Computed values

compound & symmetry & case & theory & remark & computed bandgap energy [eV] & experiment \\
\hline
K$_2$TaNbO$_6$ & #225 & - & r2SCAN & - & 2.24 & KTa0.5Nb0.5O3 (alloy): band gap 3.6 eV \\
Na2TlPO4 & I-42m & - & LAK & - & 4.04 & - \\
LaAuO2 & Pnnm & +1% biaxial strain in the (010) plane & MN12-SX & - & 3.52 & - \\
Al$_2$SiSe & #166 & - & PBEsol & - & 0.00 & - \\
Pb4CdS2Se3 & R3m & at 2 GPa & HSE06 & doubtful & 0.77 & - \\
CuZnHgBSe$_4$ & #82 & +1% strain along [100], no Poisson relaxation & LC-ωPBE & - & 5.75 & - \\
Hf$_2$ZrVN$_4$ & #47 & - & HSE06 & - & 0.00 & - \\
C6H6IAs & P21/m & - & SCAN & - & 2.66 & - \\